Calculated properties

HSE06 on r²SCAN geometries gives a Ga atom (bonded to 4 O; 2.15 Å from the defect) at an O vacancy (charge +2; the missing O was bonded to 1 Ga and 2 Zn; nearest metals Ga at 2.2 Å, Zn at 2.4 Å, Zn at 2.6 Å, Ga at 3.2 Å and Ga at 3.5 Å) in non-crystalline In–Ga–Zn oxide with [In]:[Ga]:[Zn] = 1:4:1 (remark: such values missed their lab check; a learned potential made the glass; includes a lasting rearrangement of the glass) a C_Q (e²qQ/h) of ⁷¹Ga of 43.7 MHz.
PBEsol ΔSCF on r²SCAN+rVV10 geometries predicts that a P atom (in Cl2P; bonded to 2 Cl, and to Si of the surface) of reacted PCl3 (split into Cl2P (on Si) and Cl (on Si)) on (2×1)-reconstructed Si(100) surface with one Si–OH and one Si–H per dimer, all Si–OH on the same side of the row (0.85 nm⁻² coverage) (remark: not checked against measurements; the surface is metastable, as it has a lower form; other products may be lower; less sure, as electrons probably drifted into a level that the hole pulls down) has a ΔBE(P 2p3/2) vs. gas-phase PCl3 (reference P bonded to 3 Cl) of -3.77 eV.
HSE06-D3(BJ)//r²SCAN+rVV10 gives the reaction O-H* + Ta(NMe2)5 → O-Ta(NMe2)4* + HNMe2 (first ligand exchange) on hydroxylated monoclinic HfO2(001) with 7.6×10¹⁴ cm⁻² bridging OH groups (surface supercell of 1.06 nm²) (remark: r2SCAN+rVV10 missed its lab check on barriers; crowded by its periodic images) an activation energy from the adsorbed state of 0.20 eV, a TS energy vs. separated reactants of -1.19 eV and an activation energy of the reverse reaction starting from the adsorbed products of 0.17 eV.
PBEsol on HSE06 geometries predicts that an Y substitutional on Al complexed with a Hf substitutional on Al in aluminum nitride (charge 0, spin 1/2, about C1 symmetry, nucleus: Hf with 4 N at 2.02 to 2.10 Å, part of the defect and with the most spin) (remark: hardly checked against measurements for such a metal; the orbital term is left out, and may be large; the isotropic part lacks core polarization) has a ¹⁷⁷Hf Fermi contact hyperfine interaction of 100 MHz and a dipolar ¹⁷⁷Hf hyperfine coupling constant T (A∥ = a_iso + 2T) of 22.8 MHz.
DD-r²SCAN gives a Mo interstitial in corundum (alumina) (spin magnetic moments of 1 and 0 μB in charge states +1 and 0, respectively) (remark: such values missed their lab check) a vertical emission energy for recombination of a conduction band electron with the defect in charge state +1 of 1.74 eV, a vertical optical transition energy for electron ionization at q = 0 of 4.06 eV, a vertical optical emission energy, defect to valence band, charge 0 before capture of 6.09 eV and a vertical optical ionization energy, hole to the valence band, initial charge state +1 of 8.41 eV.
DD-r²SCAN predicts that an O substitutional on N complexed with a Mn substitutional on Ga in gallium nitride (lowest-energy structure taken separately for each charge) (remark: not checked against measurements) has a lowest of the three principal elastic dipole components, charge +1, Fermi level pinned to the VBM (positive = lattice dilation) of -4.5 eV, an intermediate principal double-force moment of the defect (elastic dipole, positive = expansive), charge +1, Fermi level at the top of the valence band of 5.5 eV and a maximum principal elastic dipole, charge +1, E_F − E_VBM = 0 (positive for expansion) of 6.8 eV.
ωB97X-D3(BJ) gives the gas-phase proton-transfer reaction SiF4 + CH3SH → SiF3SCH3 + HF a r_Si–S (new bond in product 1) of 2.08 Å, a Mayer bond index for the Si-S bond formed in the first product of 1.26, a q_Si (Hirshfeld, product 1) of 0.54 e, a length of the newly formed H–F bond in the second product of 0.93 Å and a Mayer bond order of the second product's new hydrogen–fluorine bond of 0.97.
r²SCAN+rVV10 predicts that initially clean Mo(100) after adsorption of 10.1 Br atoms per nm² (cell area 0.79 nm²) (remark: r2SCAN+rVV10's magnetism here may be an artefact) has an initial mean Bader charge of surface Mo later bonded to 3 added Br of -0.10 e, a post-modification mean Bader charge of surface Mo bound to 3 added Br of 0.42 e, a ⟨d(Mo–Mo)⟩ of the intact back bonds before modification for surface Mo bonded to 3 of the added Br atoms of 2.713 Å and a mean interatomic distance along intact Mo–Mo back bonds in the modified surface, for surface Mo binding 3 added Br of 2.919 Å.
a mean-field microkinetic model on r²SCAN+rVV10//rev-vdW-DF2 (worse than guessing on published processes) predicts that thermal ALD of CuAl2 on Al-terminated θ-CuAl2(001) from Cu(acac)2, then Al(CH3CH(CH2)CH3)3 (doses: 10 Pa for 2 s then 100 Pa for 10 s, with 5 s purges, acac: acetylacetonate) (remark: this model missed its lab check; the precursor already loosens a ligand as it lands; the model has no sink for the precursor's carbon, so any that stays limits growth; saturation is unsure, as dense layers rebuild the surface; no growth of CuAl2, with solid C favoured; that may be false, as this functional puts deposition too far uphill; the co-reactant alone keeps depositing its own metal) has a net GPC (Al, 300 °C) of 0.00 atoms/nm² and a net GPC (Cu, 300 °C) of 0.00 atoms/nm².
r²SCAN-D4/SMD//B3LYP-D4 gives the aqueous oxidation of the Si-Si bond of SiF3-SiF3 (a cluster model of silicon) by peracetic acid (3 further explicit waters, etchant at 1 mol/L, multistep oxidation) (remark: this method missed its lab check; the change with temperature is unreliable) a log10 k (Eyring, per bond, k in s⁻¹, 80 °C, 1 M etchant) of 9.9.
LC-ωPBE-D3(BJ)/SMD//B3LYP-D4 gives the aqueous oxidation of the Si-Si bond of SiF3-Si(GeH3)3 (a cluster model of SiGe) by H2O2 (3 further explicit waters, etchant at 1 mol/L, multistep oxidation) (remark: this method missed its lab check) a largest free energy barrier at 25 °C measured from the reactants or any preceding minimum of 87.7 kJ/mol and a log10 k (Eyring, per bond, k in s⁻¹, 25 °C, 1 M etchant) of -2.6.
r²SCAN + harmonic transition-state theory gives the •Si≡O3 defect near the SiO2/Si(110) interface (4.3 Å into the amorphous SiO2 from interface 2, total charge 0, reaction: Si-H + H2O → Si-OH + H2) (remark: one path at one site in one model; may include a change elsewhere in the stack; the reactants have a lower arrangement; only H's modes are counted; no tunnelling; not checked against measurements) a deuterium kinetic isotope effect (k_H/k_D) on the forward rate constant at 125 °C of 4.7 and a deuterium kinetic isotope effect (k_H/k_D) on the forward rate constant at 400 °C of 2.7.